{"compound": "a-Ga-Zn-O (cation ratio Ga:Zn = 1:1)", "system": "O atom (bonded to 2 Ga and 1 Zn; to 2 Ga and 2 Zn without the defect; 3.78 Å from the defect) at an O vacancy (charge +2; the missing O was bonded to 2 Ga and 1 Zn; nearest metals Ga at 1.6 Å, Ga at 2.0 Å, Zn at 2.0 Å, Zn at 3.0 Å and Zn at 3.4 Å)", "method": "HSE06 on r²SCAN geometries", "remark": "such values missed their lab check; a learned potential made the glass; includes a lasting rearrangement of the glass", "quadrupole coupling C_Q of ¹⁷O [MHz]": 4.89}
{"compound": "amorphous 2:3:1 indium-gallium-zinc oxide", "system": "O atom (bonded to 1 In and 2 Ga; 2.71 Å from the defect) at an O vacancy with one H 3.0 Å away (charge -1; as H on metal; the missing O was bonded to 2 Ga and 1 Zn; the metals nearest to the vacant site are Zn at 1.8 Å, In at 2.0 Å, In at 2.5 Å, Ga at 3.3 Å and Ga at 3.5 Å)", "method": "r2SCAN", "remark": "such values missed their lab check; a learned potential made the glass; metals trap two of the electrons, and in HSE06 such forms are almost never as stable as charge +1; includes a lasting rearrangement of the glass", "quadrupole coupling C_Q of ¹⁷O [MHz]": 4.66, "field-gradient asymmetry η": 0.43}